Computed values

Cr3Si-type Ta3Si
functional: PBE+rVV10L
DOS within ~0.2 eV of E_F: 1.069 states/eV per atom